At the HSEsol level, stannite copper zinc silicon sulfide (space group I-42m) shows a ΔH$_{f}$ of -0.72 eV per atom.
According to r2SCAN+U, monoclinic Na$_{2}$NiAlO$_{4}$ (space group C2/m) has a ΔH$_{f}$ of -2.10 eV per atom.
At the r2SCAN+U level, monoclinic ordered Na$_{0.75}$Li$_{1.25}$FeO$_{3}$ (space group C2) shows a ΔH$_{f}$ of -1.75 eV per atom.
According to PBE, orthorhombic KSc$_{2}$F$_{7}$ (space group Cmmm) has a ΔH$_{f}$ of -3.75 eV per atom.
At the r2SCAN+U level, tetragonal Fe$_{2}$(PO$_{4}$)Cl (space group I4$_{1}$/a) shows a ΔH$_{f}$ of -1.84 eV per atom.
According to r²SCAN, Au3In2Sn4 (space group P3m1) has a ΔH$_{f}$ of -0.14 eV per atom.
According to r2SCAN+rVV10, orthorhombic CsCoScSe$_{3}$ (space group Cmcm) has a ΔH$_{f}$ of -1.38 eV per atom.
According to r2SCAN+U, CrHF2 (space group C2/c) has a ΔH$_{f}$ of -1.93 eV per atom.
At the r2SCAN+rVV10 level, Rb4LiCl5 (space group I4/m) shows a ΔH$_{f}$ of -2.18 eV per atom.
At the r2SCAN+D4 level, monoclinic Ir$_{3}$Se$_{5}$I (space group Cm) shows a ΔH$_{f}$ of -0.32 eV per atom.
According to r2SCAN+rVV10, monoclinic ordered K$_{0.2}$Li$_{0.8}$Br (space group Cc) has a ΔH$_{f}$ of -1.73 eV per atom.
According to PBE, monoclinic Cu2SiS3 (space group Cc) has a ΔH$_{f}$ of -0.45 eV per atom.
According to LDA, zinc-blende mercury telluride has a ΔH$_{f}$ of -0.13 eV per atom. In experiments on it, the formation enthalpy is -7.6 kcal/mol (298 K).
At the PBE level, orthorhombic CaEu$_{3}$Pt$_{4}$ (space group Pmm2) shows a ΔH$_{f}$ of -0.95 eV per atom.
At the r2SCAN+rVV10 level, vysotskite (PdS) (space group P42/m) shows a ΔH$_{f}$ of -0.47 eV per atom. In experiments on it, the formation enthalpy is -18 kcal/mol (298 K).
At the optB86b-vdW level, monoclinic BaPbAu$_{4}$S$_{4}$ (space group C2) shows a ΔH$_{f}$ of -0.60 eV per atom.
According to r²SCAN, monoclinic Rh$_{5}$Be$_{4}$Ge (space group C2/m) has a ΔH$_{f}$ of -0.67 eV per atom.
According to r²SCAN, rhombohedral Li$_{6}$YScO$_{6}$ (space group R3) has a ΔH$_{f}$ of -2.63 eV per atom.
According to HSE06, wurtzite LiF (space group P63mc) has a ΔH$_{f}$ of -3.06 eV per atom. In experiments on LiF (rock salt, Fm-3m), the formation enthalpy is -146 kcal/mol.
According to r²SCAN, trigonal AgCdP$_{7}$ (space group P321) has a ΔH$_{f}$ of -0.06 eV per atom.
According to r²SCAN, cubic SiNH (space group P2$_{1}$3) has a ΔH$_{f}$ of -0.64 eV per atom.
At the r²SCAN level, Ba2Cd(BO3)2 (space group C2/m) shows a ΔH$_{f}$ of -2.69 eV per atom.
At the vdW-DF-cx level, tetragonal NbBr$_{4}$F (space group I-4) shows a ΔH$_{f}$ of -1.31 eV per atom.
According to PBE, trigonal NiPtF$_{6}$ (space group P-31c) has a ΔH$_{f}$ of -1.49 eV per atom.